Calculated properties

La3Ru2Zn9 (space group C2/m), point defect Y_La (17-fold site), 1 in 6 / PET-OMat-S (machine-learned potential) / ΔE_sub: -0.12 eV
Sr5PtAg2 (space group P-1), Co substituting for Pt, 1 in 4 / HSE06 hybrid DFT (remark: doubtful: it includes the strain energy of another functional's geometry) / ΔE_sub: 4.23 eV
AuInBi (space group C2/m), point defect Sn_Bi, 1 in 8 / r2SCAN meta-GGA / ΔE_sub: 0.06 eV
La2PbSnO6 (space group R3), Cl substituting for O (3-fold site), 1 in 24 / optB86b-vdW (remark: doubtful: it includes the strain energy of another functional's geometry) / ΔE_sub: 2.86 eV
CaAs2 (space group Pnma), point defect Te_As (7-fold site), 1 in 16 / HSE06 hybrid DFT (remark: doubtful: it includes the strain energy of another functional's geometry) / ΔE_sub: 0.53 eV
ScZr3Pd12 (space group P4/mmm), point defect Co_Pd (site 4 of 5), 1 in 24 / r2SCAN meta-GGA / ΔE_sub: 1.59 eV
Ru2B3 (space group P63/mmc), point defect Se_B (6-fold site), 1 in 24 / r2SCAN meta-GGA / ΔE_sub: 4.24 eV
Zr2MoCu (space group Fm-3m), W substituting for Mo, 1 in 8 / MS-B86bl (remark: doubtful: it includes the strain energy of another functional's geometry) / ΔE_sub: 0.39 eV